Simulation summary

Task: estimate the r²SCAN result for rhombohedral AlMn2Ni4Si (space group R-3m, rhombohedral).
Answer: magnetization M 1.12 μB/atom

Task: estimate the r²SCAN result for triclinic Cu3Li2MgO6 (space group P-1, triclinic).
Answer: magnetization M 0.00 μB/atom

Q: What does r²SCAN give for tetragonal N4UY3 (space group I4/mmm, tetragonal)?
A: The magnetization M is 0.23 μB/atom.

Q: What does r²SCAN give for rhombohedral Mn2Sb3V (space group R-3c, rhombohedral)?
A: The magnetization M is 1.63 μB/atom.

Q: What does r²SCAN+rVV10 give for monoclinic B2Ba4Sb2Se9 (space group P2/m, monoclinic)?
A: The magnetization M is 0.00 μB/atom.

Q: What does r²SCAN give for tetragonal CaGeHNi (space group P4/nmm, tetragonal)?
A: The magnetization M is 0.00 μB/atom.

Q: What does r²SCAN give for tetragonal BaBe2Rh2 (space group I4/mmm, tetragonal)?
A: The magnetization M is 0.00 μB/atom.

Q: What does r²SCAN give for CsVF6 (space group R-3)?
A: The magnetization M is 0.00 μB/atom.